r2SCAN on r2SCAN+rVV10 geometries run on hydroxylated (0001) slab of hexagonal La2O3 (OH coverage: 10.0 nm⁻²), surface O atom (bonded to 2 La, and to Ta of the adsorbate; 0.2 Å below the adsorbate-free surface's top heavy atom) beside the adsorbed product of the step O-Ta(NtBu)(NEt2)2* + H2O → O-Ta(NtBu)(NEt2)(OH)* + HNEt2 (earlier: Ta(NtBu)(NEt2)3 binds at O-H and loses NEt2 as HNEt2), surface concentration Γ = 0.83 nm⁻² (remark: one of several forms of this termination; the surface is metastable, as it has a lower form; the product may have lower forms) finished: initial-state Bader charge of O (no core hole) = -1.26 e
PBEsol on r2SCAN geometries run on an extra W atom in hydrogenated amorphous silicon nitride (SiN:H) with 20% H, mean over cells' lowest sites (remark: not checked against measurements; the glass is a bond-switching model; this method may prefer other sites; the guest binds to a flaw of the glass in some cells; inside a band) finished: transition level ε(2+/4+) measured from the VBM = -0.22 eV
r2SCAN+rVV10 run on clean RuAl(110), O atom (bonded to H and C, and to Ru of the surface) of intact adsorbed phenol, surface concentration Γ = 1.00 nm⁻² finished: O-H bond distance = 0.97 Å, O-C bond distance = 1.37 Å, oxygen–ruthenium bond distance to the surface = 2.45 Å, height h above the top non-H atom of the adsorbate-free slab = 2.3 Å
optB86b-vdW on r2SCAN geometries run on IrSi (Pnma), Ag diffusion via vacancies, at a Si lattice site with a paired Si vacancy, cell axes ordered b < a < c, rich limits bounded by the pure elements or by spontaneously forming vacancies, no competing compounds included (remark: the same calculation in r2SCAN missed its lab check; diffusion in real samples may be far faster) finished: activation energy for diffusion including vacancy formation in the iridium-rich limit = 2.76 eV, activation energy for diffusion including vacancy formation in the silicon-rich limit = 4.06 eV
HSE06 run on B_C with added H near the interface of SiO2 on the 4H polytype of SiC, (11-20) face, 2.2 Å from interface 1, 4H-SiC side (remark: one site in one model; includes a wider rearrangement of the stack; the passivant doesn't stay bonded at the defect; its depth differs with its charge; not checked against measurements) finished: E_b (positive = bound) vs. H_i at 6.8 Å depth in 4H-SiC, E_F = E_VBM of 4H-SiC = 0.84 eV
RPBE//r2SCAN+rVV10 run on clean Ge(111)-2×2 with adatoms, reaction B(CH3)3(g) → B(CH3)2* + CH3* (dissociative adsorption; B(CH3)2 goes to the Ge rest atom and CH3 to the Ge adatom) at an adatom and the nearest rest atom (bare Ge and bare Ge), 1.66 nm² cell (remark: not checked against measurements) finished: E_ads before reaction (negative = bound) = 0.40 eV, E(product) − E(separated reactants) = 0.29 eV, reaction energy ΔE, separated reactants → product, at the most favorable site found = 0.20 eV
ωB97X-D3(BJ) run on gaseous Y(OH)(OiPr)2⁺, doublet, cation of: hydroxodiisopropoxoyttrium finished: Hirshfeld partial charge on yttrium = 1.06 e, Hirshfeld (stockholder) charge of coordinated OH = -0.26 e, least positive Hirshfeld charge on one isopropoxo ligand = -0.18 e, most positive Hirshfeld charge on one isopropoxo ligand = 0.37 e, Hirshfeld spin population ρ_spin(Y) = 0.01, spin population (Hirshfeld) of the hydroxido ligand = 0.01
HSE06 on r2SCAN geometries run on amorphous ternary oxide containing gallium and zinc in a mole ratio of 2 to 1, O atom (bonded to 1 Ga and 2 Zn; 3.06 Å from the defect) at an O vacancy holding one H (charge +1; as H on metal; the missing O was bonded to 2 Ga and 1 Zn; nearest metals Ga at 1.9 Å, Zn at 2.0 Å, Ga at 2.5 Å, Ga at 2.5 Å and Zn at 3.5 Å) (remark: such values missed their lab check; a learned potential made the glass; includes a lasting rearrangement of the glass) finished: NQCC C_Q for ¹⁷O = 5.23 MHz
PBEsol run on Ta (Im-3m), Ti_Ta at the 71° mixed 1/2⟨111⟩ dislocation, b = 1/2⟨111⟩, ξ ∥ ⟨111⟩, (110) glide plane, defect repeated periodically every 8.5 Å along the line finished: bulk value of the shortest Ti bond length = 2.84 Å, net charge on the titanium atom from Löwdin population analysis, in the bulk = 0.39 e
r2SCAN run on amorphous indium gallium zinc oxide with an atomic ratio of In:Ga:Zn = 2:1:2, O atom (bonded to 3 In; 1.64 Å from the defect) at interstitial H (charge -1; as a hydroxyl; nearest metals Zn at 2.4 Å, Zn at 2.5 Å, In at 2.7 Å, In at 2.9 Å and In at 3.0 Å) (remark: not checked against measurements; a learned potential made the glass; it may ionize in a larger cell; metals trap two of the electrons, and in HSE06 such forms are almost never as stable as charge +1; includes a lasting rearrangement of the glass; without the cell's charged background, about 0.2 eV higher per unit of positive charge; with the core hole its sign may differ) finished: O 1s binding energy shift in the initial-state approximation, relative to the O mean in the pristine film = -0.42 eV, ΔE_B(O 1s, initial state) with respect to the same site in the defect-free cell = -0.04 eV
r2SCAN run on AlP (F-43m), in tension along [110], other stresses relaxed finished: lateral strain normal to both the tensile axis and [001] at 15% elongation = 0.2 %, lateral strain normal to both the tensile axis and [001] at 17.5% elongation = 0.2 %, lateral strain normal to both the tensile axis and [001] at 20% elongation = 0.3 %, lateral strain normal to both the tensile axis and [001] at 22.5% elongation = 0.3 %, lateral strain normal to both the tensile axis and [001] at 25% elongation = 0.3 %, lateral strain normal to both the tensile axis and [001] at 27.5% elongation = 0.1 %
r2SCAN with a full core hole run on amorphous InGaZnO4 of low density (5.53 g/cm³), O atom (neighbours Ga at 1.88 Å (which has 4 O), Ga at 1.91 Å (4 O), Zn at 2.06 Å (4 O), Zn at 2.40 Å (4 O); 2.29 Å from the defect) at an O vacancy (charge 0; the missing O was bonded to 1 In, 1 Ga and 1 Zn; nearest metals Zn at 2.2 Å, In at 2.2 Å, Ga at 2.6 Å, Zn at 3.2 Å and Zn at 3.3 Å), 1 eV broadening, energy scale calibrated to ZnO's measured peak (remark: such values missed their lab check; a learned potential made the glass; it may ionize in a larger cell) finished: O K-edge onset energy (σ = 0.25 Mb) = 532.68 eV, absorption-weighted mean photon energy ⟨E⟩ at the O K edge from 528 to 548 eV = 538.32 eV, O K-edge XANES peak energy (peak 1 of 2) = 534.5 eV, hν at the 2nd of 2 O K-edge absorption maxima = 546.3 eV
harmonic transition-state theory on rev-vdW-DF2 run on reaction Ni(CH2CHCH2)(Cp)* + O* → Ni(CH2CHCH2)* + cyclo[CH(O)CHCHCHCH]* on Ni(111) (remark: this method missed its lab check on barriers; the path may rise further; a lower minimum lies just before the saddle; only an estimate, as no saddle converged) finished: common logarithm of the rate constant of the forward reaction in s⁻¹ per site, at 200 °C and unit coverages = 8.7, common logarithm of the rate constant of the forward reaction in s⁻¹ per site, at 300 °C and unit coverages = 9.3, common logarithm of the rate constant of the forward reaction in s⁻¹ per site, at 400 °C and unit coverages = 9.7
harmonic transition-state theory on RPBE//rev-vdW-DF2 run on the reaction WF6* → WF5* + F* on Si-terminated tetragonal WSi2(112) precovered with 6.4 Cl per nm², 1.24 nm² cell (remark: the layer has a lower arrangement that the search missed; the surface itself rearranges; may include a further rebuilding of the surface; may be too fast, as any rise to the separated fragments isn't counted) finished: log10 of the probability of reaction per impinging gas molecule at 300 °C, provided the layer does not block it = -11.3
rev-vdW-DF2 run on elementary step HCOOH* → HCO* + OH* over Ir(211) at a (Cp) precoverage of 1.6 per nm², cell cross-section 1.82 nm^2 (remark: not checked against measurements) finished: reaction energy with each species adsorbed separately = -0.80 eV
r2SCAN on r2SCAN+rVV10 geometries run on adsorbate-free Mo (110) facet, reacted Hf(MeCp)2Me(OMe) (rearranged), surface concentration Γ = 0.65 nm⁻² (remark: other products may be lower) finished: work function (WF) of the surface with the adsorbed species = 3.52 eV